crystal; symmetry; system; method; remark; result
tetragonal B₇NP₆; I4̄m2; +3% biaxial strain parallel to (001); HSEsol; -; calculated minimum direct band gap 1.183 eV
Ge4Se5S; C2/m; -; DFT (LDA); doubtful: it includes the strain energy of another functional's geometry; formation energy per atom -0.20 eV/atom
Cs2ScAlC4O12; P-1; -; DFT-r2SCAN; -; formation energy per atom -2.19 eV/atom
fcc Rh; -; +2% [110] uniaxial strain; CHGNet 0.3.0 (machine-learned potential); -; "total energy per atom referenced to zero strain 2.582 meV/atom; applied uniaxial stress (σ > 0 for tension) 2.687 GPa"
CO₂ phase III; Cmce; at 6 GPa; DSH; -; calculated E_gap 11.40 eV
monoclinic C₁₆H₆F₄N₂O₂; P2₁/c; at 2 GPa; r²SCAN+D3(BJ); -; change in cell volume -8.749 %
cubic MnF₃; Pm3̄m; spin-unpolarized; OFR2; doubtful: it includes the strain energy of another functional's geometry; energy relative to the FM-initialized state 1847 meV per Mn atom
CdSnZn2Te4; I-4; -; DFT-r2SCAN; -; mean atomic volume 34.0 Å³/atom
orthorhombic LuVBiO; Pmma; -; DFT-PBEsol; -; net magnetization 0.00 μ_B/atom
orthorhombic HfTi₂C; Cmmm; -; DFT-r2SCAN; -; "DOS within ~0.2 eV of E_F 0.714 states/eV per atom; mean magnitude of the group velocity on the Fermi surface 3.095 10⁵ m/s"
monoclinic Ag₃LaGa₂O₆; C2/m; +1% [100] uniaxial strain; DFT-HSE06; -; "a 5.635 angstrom; lattice constant b 9.649 angstrom; unit-cell edge length c 6.490 angstrom; mass density 6.847 g/cm³; mean nearest-neighbor separation 2.069 angstrom; shortest center-to-vertex distance in the Ag coordination polyhedron 2.075 angstrom"
monoclinic HfSi₃Se₈; C2/m; -; DFT-PBEsol; -; DOS within ~0.4 eV of E_F 0.252 states/eV per atom